Calculated properties

compound  space group  case  method  remark  result
MgZnO$_2$, Pmc2₁ phase, with 6.25% of Mg replaced by Al (1.3 × 10^21 cm^-3)  -  chemically ordered alloy, periodic neutral impurities, r2SCAN lattice of the undoped host, spin-orbit coupling neglected  r2SCAN  not checked against measurements  E$_F$ relative to the CB edge (undoped host, rigid bands, equal number of added electrons) 1.096 eV; rigid-band density of states at the Fermi level of the undoped host at the same electron concentration 2.3e+21 per eV per cm³
α-cristobalite SiO2(101) with 4.9 single silanols per nm²  -  band of the O-H stretch of hydrogen-bonded OH bonded to Si and Ta (one mode per cell) at the reacting site before the step Ta-O-H* + HfCl4 → Ta-O-HfCl3* + HCl (earlier: TaCl5 binds at O-H and loses Cl as HCl, then H2O replaces the grafted group's Cl with OH, releasing HCl (four times)), 1.6 nm² cell  r2SCAN+rVV10  such values missed their lab check in r2SCAN+rVV10; rough for a hydrogen-bonded group  anharmonic frequency (Morse estimate) 3460 cm-1
monoclinic ZrO$_2$  -  N–F defect pair (NO–FO), charge +1, spin 1/2, on the O site with 3 Zr at a mean 2.09 Å and the O site with 3 Zr at a mean 2.09 Å, about C1 symmetry, nucleus: O with 3 Zr at 2.06 to 2.15 Å, 2.87 Å from the atom with the most spin  PBEsol on HSE06 geometries  this charge is never the stable one; the sign means little, as η is near 1  ¹⁷O quadrupole coupling constant -0.23 MHz
α-Al$_2$O$_3$  -  Mg–Cl defect pair (MgAl–ClO), charge +1, spin 1/2, about C1 symmetry, nucleus: Cl with 3 Al at 2.13 to 2.26 Å and 1 Mg at 2.32 Å, part of the defect, 2.75 Å from the atom with the most spin  DD-PBE0 on HSE06 geometries  this charge is never the stable one; the isotropic part lacks core polarization  ³⁵Cl isotropic hyperfine coupling constant 0.07 MHz; anisotropic ³⁵Cl hyperfine parameter b (A∥ = a + 2b) 1.65 MHz
Cu at the Σ5 symmetric tilt grain boundary with [001] tilt axis and (310) GB plane in bcc W  -  1 solute atom per 0.79 nm²  RPBE  the same calculation in r2SCAN missed its lab check  segregation energy at the most stable site, relative to a substitutional site in bulk W (negative = favorable segregation) -0.65 eV
InGaZnO4  P2/m  Au on Ga's site, Ga and Zn ordered in rows, charge -1, spin 1/2, about Cs symmetry, nucleus: Ga with 5 O at 1.91 to 1.97 Å, 3.12 Å from the atom with the most spin  DD-PBE0 on HSE06 geometries  -  ⁶⁹Ga quadrupolar coupling constant C$_Q$ -15.1 MHz; atomic spin population (Voronoi partitioning) -0.001 electrons
GaN  -  N–Sc defect pair ($\mathrm{N_{i}}$–$\mathrm{Sc_{Ga}}$), charge +1, spin 1, about Cs symmetry, nucleus: N with 4 Ga at 1.90 to 1.96 Å, 2.82 Å from the atom with the most spin, mean of 2 alike  DD-PBE0 on HSE06 geometries  -  a$_{iso}$(¹⁴N) 3.55 MHz; ¹⁴N anisotropic hyperfine constant b (A∥ = a + 2b) 0.91 MHz; atomic spin population (Voronoi partitioning) 0.031 electrons
Si$_2$CN$_4$  Aea2, No. 41  Ba-for-Si substitution (BaSi)  DD-RSH-CAM  this charge state isn't settled  r$_{min}$(Ba–N), charge state q = -1 2.51 Å; displacement of Ba from the lattice site in charge state -1 1.51 Å; r$_{min}$(Ba–N), charge state q = -2 2.51 Å; displacement of Ba from the lattice site in charge state -2 1.28 Å
fourth transition state in the aqueous cleavage of the Si-O bond of Si(OH)2F-OSi(OH)3 (a cluster model of SiO2) by acid hydrolysis with H3O⁺  -  4 further explicit waters, etchant at 1 mol/L, associative path; at this point: Si-O breaks  ωB97M-V/SMD//B3LYP-D4  -  Si-O WBO (bond to leaving group) 0.21; net atomic charge of the silicon centre from intrinsic atomic orbitals 1.97 e; IAO charge on the leaving O -0.87 e
anatase TiO2  I41/amd  Co on Ti's site, charge -1, spin 2, about Cs symmetry, nucleus: Ti with 6 O at 1.92 to 1.99 Å, 3.7 Å from the atom with the most spin  PBEsol on HSE06 geometries  not checked against measurements  ⁴⁷Ti quadrupolar coupling constant -2.61 MHz
ZrSi$_2$  Cmcm, No. 63  Cl bound to the Si vacancy, energetically preferred Si site, 10 Si and 4 Zr around Cl, vacancy creation energy counted, Cl supplied by Cl$_2$ gas, removed Si transferred to its elemental reservoir  r2SCAN  not checked against measurements  solution energy without ZPE correction 1.05 eV; E$_{sol}$ (with ZPE) 1.07 eV
InAl$_3$As$_4$  P-43m, No. 215  Ge-for-Al substitution (GeAl), ordered phase of the alloy  DD-RSH-CAM  this method missed its lab check  maximum stable charge state 1 e; lowest value of q among the stable charge states -1 e
the reaction SiF2(CH3)2* → SiF(CH3)2* + F* on Pt(111)  -  -  harmonic transition-state theory on RPBE//rev-vdW-DF2  the reactant is unbound in this method, so this means little  log10(k$_1$/s⁻¹), forward step, T = 200 °C -4.9; log10(k$_1$/s⁻¹), forward step, T = 300 °C -1.9; log10(k$_1$/s⁻¹), forward step, T = 400 °C 0.2
Sn-doped antipolar orthorhombic Pbca HfO$_2$ with 6.25% of the cation sites occupied by Sn  -  on a (111) polar-phase template at -2% epitaxial strain, in its own energetically favored orientation, one Hf$_{30}$Sn$_2$O$_{64}$ quasirandom configuration  PBEsol  not checked against measurements  total energy relative to the ferroelectric orthorhombic (Pca2_1) film -24.2 meV per formula unit
Al(C2H5)2(MeCp) adsorbed on Al-terminated D023-ZrAl3(110)  -  -  rev-vdW-DF2  this method missed its lab check on binding energies; some starts fell apart, so it may be short-lived  harmonic ΔG$_{ads}$ at 200 °C, 10 Pa 0.19 eV; harmonic ΔG$_{ads}$ at 300 °C, 10 Pa 0.48 eV; harmonic ΔG$_{ads}$ at 400 °C, 10 Pa 0.77 eV
Zn at the coincidence interface of Cu(111) with C-terminated 3C-SiC(-1-1-1)  -  one solute atom per 0.72 nm², matched at 13:9 surface cells, rotated by 13.9°, SiC strained by -1.4% and -1.4%  r2SCAN  not checked against measurements; an idealized interface, with no sites tried inside the SiC; includes a transfer of charge that parted faces wouldn't have  free-surface segregation energy, solute on the SiC fracture surface, referenced to a substitutional site in bulk copper (negative if bound) -0.44 eV